First-principles data

a mean-field microkinetic model on optB88-vdW//rev-vdW-DF2 (worse than guessing on published processes) run on thermally driven ALD of RuSi (pulse order: [RuCl2(CO)3]2, SiH2Cl2) on the CsCl-type RuSi(110) surface terminated by ruthenium and silicon, doses: 10 Pa for 2 s then 100 Pa for 10 s, with 5 s purges (remark: this model missed its lab check; growth from the precursor alone may be false; the model has no sink for the precursor's carbon, so any that stays limits growth; some by-products' volatility is assumed; self-limited growth, off the film's composition, with solid SiC favoured) finished: net number of Ru atoms deposited per unit area per cycle at 100 °C = 1.1 atoms/nm², net number of Si atoms deposited per unit area per cycle at 100 °C = 1.6 atoms/nm²
a mean-field microkinetic model on rev-vdW-DF2 (worse than guessing on published processes) run on thermal ALD of Ru on Ru(0001) from Ru(PF3)5, then CH3OH, doses: 10 Pa for 2 s then 100 Pa for 10 s, with 5 s purges (remark: this model missed its lab check; no growth of Ru, with solid C favoured; that may be false, as this functional puts deposition too far uphill) finished: net number of Ru atoms deposited per unit area per cycle at 100 °C = 0.00 atoms/nm², net number of Ru atoms deposited per unit area per cycle at 300 °C = 0.00 atoms/nm², net number of Ru atoms deposited per unit area per cycle at 400 °C = 0.00 atoms/nm²